Simulation summary

We ran rev-vdW-DF2//r2SCAN+rVV10 on the etch step (*O)SiF3 + HF(g) + NH3(g) → *OH + NH3(g) + SiF4(g) (HF breaking the last Si-O back bond, with NH3 as the proton's relay; once the site has reacted with 2 HF) on α-cristobalite SiO₂(101) slab terminated with F at an areal density of 4.9 nm⁻² (computational cell spanning 1.63 nm² in the surface plane) (remark: r2SCAN+rVV10 missed its lab check on barriers; a barrierless path may exist; a higher saddle may lie on the way; the saddle covers only a later part of the step) and found that its activation barrier (from the start of the path) is 0.39 eV, its transition-state energy (relative to the separated reactants) is -1.23 eV and its overall barrier (largest rise from any state to a later one, desorption included) is 1.43 eV. When the band of the scissor of SiH2 bonded to two O (one mode per cell) at the reacting site after the step O-H* + O-SiH3* → (O)2SiH2* + H2 (earlier: SiH3(NiPr2) binds at O-H and loses NiPr2 as HNiPr2) on amorphous InGaZnO₄ slab bearing 6.9 OH per square nanometer of surface (cell covering 1.2 square nanometres) is calculated with rev-vdW-DF2 (remark: not checked against measurements; one small patch, and a learned potential made the glass; the product may have lower forms), the infrared intensity (per cell, field normal to the surface) is 44 km/mol.